DFT results

With r2SCAN+rVV10, we obtain for Sc3SiTe2 (space group C2/m) a theoretical energy gap of 0.00 eV.
With r2SCAN+rVV10, we obtain for InF3 (01-12) covered by Pt2Si (100) (remark: this method failed a lab check: work of separation) a work of separation of 0.597 J/m^2.